Computed values

rhombohedral GaInZnO4 (R3m, No. 160), As dopant on a Ga site, ordered model, q = +2, n_def = 1×10²⁰ cm⁻³, without phonon-carrier scattering by r2SCAN + T-matrix and Boltzmann transport (remark: this method missed its lab check on dopants that give free carriers; the defect's scattering is probably a little low; the real, disordered material conducts heat much less well) → mean phonon-defect scattering rate (0.5 THz) 0.0088 ns⁻¹, mean phonon-defect scattering rate (1 THz) 0.12 ns⁻¹, mean phonon-defect scattering rate (1.5 THz) 0.55 ns⁻¹, mean phonon-defect scattering rate (2 THz) 1.8 ns⁻¹, mean phonon-defect scattering rate (3 THz) 27 ns⁻¹, mean phonon-defect scattering rate (4 THz) 35 ns⁻¹
β-Si3N4, Sc dopant on a Si site, 1×10²⁰ cm⁻³ of defects in the -1 charge state, neglecting phonon-carrier scattering by HSE06 (partly with r2SCAN force constants) + T-matrix and Boltzmann transport (remark: the same calculation in r2SCAN missed its lab check on dopants that give free carriers; the defect's scattering is probably a little low; this method makes the pure crystal's conductivity far too high) → mean phonon-defect scattering rate (2 THz) 1.6 ns⁻¹, mean phonon-defect scattering rate (3 THz) 25 ns⁻¹, mean phonon-defect scattering rate (4 THz) 78 ns⁻¹, mean phonon-defect scattering rate (6 THz) 210 ns⁻¹, mean phonon-defect scattering rate (8 THz) 180 ns⁻¹, mean phonon-defect scattering rate (12 THz) 130 ns⁻¹
cubic C (Fd-3m, No. 227), As in an interstitial position, 1 × 10²⁰ cm⁻³ defects in the +2 charge state, 1 unpaired electron each, excluding scattering by free carriers by r2SCAN + T-matrix and Boltzmann transport (remark: this method missed its lab check on dopants that give free carriers; leaves out scattering by the defect's spin or reorientation) → mean phonon-defect scattering rate (4 THz) 4.7 ns⁻¹, mean phonon-defect scattering rate (6 THz) 260 ns⁻¹, mean phonon-defect scattering rate (8 THz) 480 ns⁻¹, mean phonon-defect scattering rate (12 THz) 260 ns⁻¹, mean phonon-defect scattering rate (16 THz) 200 ns⁻¹, mean phonon-defect scattering rate (24 THz) 160 ns⁻¹
4H-SiC (P63mc), Na on Si's site, 4H polytype, quasi-cubic (k) Si site, charge -3, no free-carrier scattering, 1e20 defects/cm³ by HSE06 (partly with r2SCAN force constants) + T-matrix and Boltzmann transport (remark: the same calculation in r2SCAN missed its lab check on dopants that give free carriers; the defect's scattering is probably a little low; from a small supercell, whose images affect the defect strongly) → mean phonon-defect scattering rate (2 THz) 0.26 ns⁻¹, mean phonon-defect scattering rate (3 THz) 1.4 ns⁻¹, mean phonon-defect scattering rate (4 THz) 5.5 ns⁻¹, mean phonon-defect scattering rate (6 THz) 250 ns⁻¹, mean phonon-defect scattering rate (8 THz) 110 ns⁻¹, mean phonon-defect scattering rate (12 THz) 110 ns⁻¹
zinc-blende AlP, Si in an interstitial position, 1×10²⁰ cm⁻³ of defects in the +2 charge state, neglecting phonon-carrier scattering by r2SCAN + T-matrix and Boltzmann transport (remark: this method missed its lab check on dopants that give free carriers; the defect's scattering is probably a little low; rough, as an atom is too loosely held to be harmonic) → mean phonon-defect scattering rate (1 THz) 9.2 ns⁻¹, mean phonon-defect scattering rate (1.5 THz) 230 ns⁻¹, mean phonon-defect scattering rate (2 THz) 28 ns⁻¹, mean phonon-defect scattering rate (3 THz) 38 ns⁻¹, mean phonon-defect scattering rate (4 THz) 99 ns⁻¹, mean phonon-defect scattering rate (6 THz) 130 ns⁻¹
GaAs, P dopant on an As site, neutral, defect concentration 1 × 10²⁰ cm⁻³ by HSE06 (partly with r2SCAN force constants) + T-matrix and Boltzmann transport (remark: the same calculation in r2SCAN missed its lab check) → mean phonon-defect scattering rate (0.5 THz) 0.0044 ns⁻¹, mean phonon-defect scattering rate (1 THz) 0.077 ns⁻¹, mean phonon-defect scattering rate (1.5 THz) 0.50 ns⁻¹, mean phonon-defect scattering rate (2 THz) 3.3 ns⁻¹, mean phonon-defect scattering rate (3 THz) 21 ns⁻¹, mean phonon-defect scattering rate (4 THz) 4.0 ns⁻¹
BN (F-43m), In on B's site, neutral, 1e20 defects/cm³ by r2SCAN + T-matrix and Boltzmann transport (remark: this method missed its lab check) → mean phonon-defect scattering rate (3 THz) 3.8 ns⁻¹, mean phonon-defect scattering rate (4 THz) 33 ns⁻¹, mean phonon-defect scattering rate (6 THz) 500 ns⁻¹, mean phonon-defect scattering rate (8 THz) 82 ns⁻¹, mean phonon-defect scattering rate (12 THz) 73 ns⁻¹, mean phonon-defect scattering rate (16 THz) 110 ns⁻¹
monoclinic HfO2 (P21/c, No. 14), H in an interstitial position, 1×10²⁰ cm⁻³ of defects in the +1 charge state, neglecting phonon-carrier scattering by r2SCAN + T-matrix and Boltzmann transport (remark: this method missed its lab check on dopants that give free carriers; the defect's scattering is probably a little low; the host's anharmonic force constants fit less well than usual) → mean phonon-defect scattering rate (1.5 THz) 0.41 ns⁻¹, mean phonon-defect scattering rate (2 THz) 1.5 ns⁻¹, mean phonon-defect scattering rate (3 THz) 9.8 ns⁻¹, mean phonon-defect scattering rate (4 THz) 23 ns⁻¹, mean phonon-defect scattering rate (6 THz) 40 ns⁻¹, mean phonon-defect scattering rate (8 THz) 51 ns⁻¹
ZnO, Al dopant on a Zn site, 1×10²⁰ cm⁻³ of defects in the +1 charge state, neglecting phonon-carrier scattering by r2SCAN + T-matrix and Boltzmann transport (remark: this method missed its lab check on dopants that give free carriers; the defect's scattering is probably a little low; the longest shear waves are probably too slow) → mean phonon-defect scattering rate (0.5 THz) 0.025 ns⁻¹, mean phonon-defect scattering rate (1 THz) 0.32 ns⁻¹
α-Al2O3 (R-3c, No. 167), Na dopant on an Al site, 1×10²⁰ cm⁻³ of defects in the -2 charge state, neglecting phonon-carrier scattering by HSE06 (partly with r2SCAN force constants) + T-matrix and Boltzmann transport (remark: the same calculation in r2SCAN missed its lab check on dopants that give free carriers; the defect's scattering is probably a little low) → mean phonon-defect scattering rate (2 THz) 0.40 ns⁻¹, mean phonon-defect scattering rate (3 THz) 2.0 ns⁻¹, mean phonon-defect scattering rate (4 THz) 6.9 ns⁻¹, mean phonon-defect scattering rate (6 THz) 66 ns⁻¹, mean phonon-defect scattering rate (8 THz) 110 ns⁻¹, mean phonon-defect scattering rate (12 THz) 160 ns⁻¹
AlN, B dopant on a N site, 1×10²⁰ cm⁻³ defects in the +4 charge state, B displaced on relaxation into an interstitial–vacancy-like pair, without phonon–carrier scattering by HSE06 (partly with r2SCAN force constants) + T-matrix and Boltzmann transport (remark: the same calculation in r2SCAN missed its lab check on dopants that give free carriers; the defect's scattering is probably a little low) → mean phonon-defect scattering rate (2 THz) 1.4 ns⁻¹, mean phonon-defect scattering rate (3 THz) 7.9 ns⁻¹, mean phonon-defect scattering rate (4 THz) 47 ns⁻¹, mean phonon-defect scattering rate (6 THz) 220 ns⁻¹, mean phonon-defect scattering rate (8 THz) 260 ns⁻¹, mean phonon-defect scattering rate (12 THz) 270 ns⁻¹
Ge, H in an interstitial position, 1×10²⁰ cm⁻³ of defects in the -1 charge state, neglecting phonon-carrier scattering by HSE06 (partly with r2SCAN force constants) + T-matrix and Boltzmann transport (remark: the same calculation in r2SCAN missed its lab check on dopants that give free carriers; from a small supercell, whose images affect the defect strongly) → mean phonon-defect scattering rate (0.5 THz) 0.020 ns⁻¹, mean phonon-defect scattering rate (1 THz) 0.40 ns⁻¹, mean phonon-defect scattering rate (1.5 THz) 5.0 ns⁻¹, mean phonon-defect scattering rate (2 THz) 44 ns⁻¹, mean phonon-defect scattering rate (3 THz) 26 ns⁻¹, mean phonon-defect scattering rate (4 THz) 17 ns⁻¹
zinc-blende BP, H in an interstitial position, 1×10²⁰ cm⁻³ of defects in the -1 charge state, neglecting phonon-carrier scattering by r2SCAN + T-matrix and Boltzmann transport (remark: this method missed its lab check on dopants that give free carriers) → mean phonon-defect scattering rate (1.5 THz) 0.0095 ns⁻¹, mean phonon-defect scattering rate (2 THz) 0.032 ns⁻¹, mean phonon-defect scattering rate (3 THz) 0.21 ns⁻¹, mean phonon-defect scattering rate (4 THz) 1.1 ns⁻¹, mean phonon-defect scattering rate (6 THz) 100 ns⁻¹, mean phonon-defect scattering rate (8 THz) 96 ns⁻¹
Si, substitutional Mg, 1×10²⁰ cm⁻³ of defects in the -2 charge state, neglecting phonon-carrier scattering by r2SCAN + T-matrix and Boltzmann transport (remark: this method missed its lab check on dopants that give free carriers) → mean phonon-defect scattering rate (1 THz) 0.18 ns⁻¹, mean phonon-defect scattering rate (1.5 THz) 0.96 ns⁻¹, mean phonon-defect scattering rate (2 THz) 3.6 ns⁻¹, mean phonon-defect scattering rate (3 THz) 160 ns⁻¹, mean phonon-defect scattering rate (4 THz) 200 ns⁻¹, mean phonon-defect scattering rate (6 THz) 110 ns⁻¹
zinc-blende Ge0.5Si0.5, Ru dopant on a Ge site, ordered model, charge q = 0, n_def = 1×10²⁰ cm⁻³ by r2SCAN + T-matrix and Boltzmann transport (remark: this method missed its lab check; the real, disordered material conducts heat much less well) → mean phonon-defect scattering rate (0.5 THz) 0.0062 ns⁻¹, mean phonon-defect scattering rate (1 THz) 0.094 ns⁻¹, mean phonon-defect scattering rate (1.5 THz) 0.46 ns⁻¹, mean phonon-defect scattering rate (2 THz) 1.8 ns⁻¹, mean phonon-defect scattering rate (3 THz) 48 ns⁻¹, mean phonon-defect scattering rate (4 THz) 37 ns⁻¹
InP, As dopant on an In site, neutral, defect concentration 1 × 10²⁰ cm⁻³ by r2SCAN + T-matrix and Boltzmann transport (remark: this method missed its lab check) → mean phonon-defect scattering rate (0.5 THz) 0.76 ns⁻¹, mean phonon-defect scattering rate (1 THz) 27 ns⁻¹, mean phonon-defect scattering rate (1.5 THz) 150 ns⁻¹, mean phonon-defect scattering rate (2 THz) 52 ns⁻¹, mean phonon-defect scattering rate (3 THz) 59 ns⁻¹
cubic BAs, Ge dopant on a B site, 1×10²⁰ cm⁻³ of defects in the +1 charge state, neglecting phonon-carrier scattering by PBEsol (partly with r2SCAN force constants) + T-matrix and Boltzmann transport (remark: the same calculation in r2SCAN missed its lab check on dopants that give free carriers; from a small supercell, whose images affect the defect strongly) → mean phonon-defect scattering rate (1.5 THz) 0.28 ns⁻¹, mean phonon-defect scattering rate (2 THz) 1.2 ns⁻¹, mean phonon-defect scattering rate (3 THz) 29 ns⁻¹, mean phonon-defect scattering rate (4 THz) 97 ns⁻¹, mean phonon-defect scattering rate (6 THz) 41 ns⁻¹, mean phonon-defect scattering rate (8 THz) 17 ns⁻¹
bixbyite In2O3 (Ia-3, No. 206), Sn dopant on an In site, In site with S6 symmetry, charge state +1, free-carrier scattering neglected, defect concentration 1 × 10²⁰ cm⁻³ by HSE06 (partly with r2SCAN force constants) + T-matrix and Boltzmann transport (remark: the same calculation in r2SCAN missed its lab check on dopants that give free carriers; the defect's scattering is probably a little low) → mean phonon-defect scattering rate (0.5 THz) 0.0016 ns⁻¹, mean phonon-defect scattering rate (1 THz) 0.024 ns⁻¹, mean phonon-defect scattering rate (1.5 THz) 0.13 ns⁻¹, mean phonon-defect scattering rate (2 THz) 0.43 ns⁻¹, mean phonon-defect scattering rate (3 THz) 4.5 ns⁻¹, mean phonon-defect scattering rate (4 THz) 14 ns⁻¹
beta-Ga2O3 (C2/m, No. 12), Cl dopant on an O site, 1 × 10²⁰ defects per cm³ in charge state +1, on the three-coordinate oxygen site next to two octahedrally coordinated gallium atoms, excluding scattering by free carriers by PBEsol (partly with r2SCAN force constants) + T-matrix and Boltzmann transport (remark: the same calculation in r2SCAN missed its lab check on dopants that give free carriers; the defect's scattering is probably a little low) → mean phonon-defect scattering rate (1.5 THz) 1.2 ns⁻¹, mean phonon-defect scattering rate (2 THz) 6.1 ns⁻¹, mean phonon-defect scattering rate (3 THz) 52 ns⁻¹, mean phonon-defect scattering rate (4 THz) 56 ns⁻¹, mean phonon-defect scattering rate (6 THz) 66 ns⁻¹
InN, F dopant on a N site, 1×10²⁰ cm⁻³ of defects in the +2 charge state, neglecting phonon-carrier scattering by r2SCAN + T-matrix and Boltzmann transport (remark: this method missed its lab check on dopants that give free carriers; the defect's scattering is probably a little low) → mean phonon-defect scattering rate (0.5 THz) 0.015 ns⁻¹, mean phonon-defect scattering rate (1 THz) 0.31 ns⁻¹, mean phonon-defect scattering rate (1.5 THz) 2.5 ns⁻¹, mean phonon-defect scattering rate (2 THz) 23 ns⁻¹, mean phonon-defect scattering rate (3 THz) 56 ns⁻¹, mean phonon-defect scattering rate (4 THz) 43 ns⁻¹
MgO, In dopant on a Mg site, 1×10²⁰ cm⁻³ of defects in the +1 charge state, neglecting phonon-carrier scattering by HSE06 (partly with r2SCAN force constants) + T-matrix and Boltzmann transport (remark: the same calculation in r2SCAN missed its lab check on dopants that give free carriers; the defect's scattering is probably a little low) → mean phonon-defect scattering rate (2 THz) 1.5 ns⁻¹, mean phonon-defect scattering rate (3 THz) 11 ns⁻¹, mean phonon-defect scattering rate (4 THz) 86 ns⁻¹, mean phonon-defect scattering rate (6 THz) 150 ns⁻¹, mean phonon-defect scattering rate (8 THz) 56 ns⁻¹, mean phonon-defect scattering rate (12 THz) 150 ns⁻¹
zinc-blende GaSb (F-43m), Si on Sb's site, charge -1, no free-carrier scattering, 1e20 defects/cm³ by r2SCAN + T-matrix and Boltzmann transport (remark: this method missed its lab check on dopants that give free carriers; the defect's scattering is probably a little low) → mean phonon-defect scattering rate (0.5 THz) 0.035 ns⁻¹, mean phonon-defect scattering rate (1 THz) 0.67 ns⁻¹, mean phonon-defect scattering rate (1.5 THz) 7.6 ns⁻¹, mean phonon-defect scattering rate (2 THz) 35 ns⁻¹, mean phonon-defect scattering rate (3 THz) 23 ns⁻¹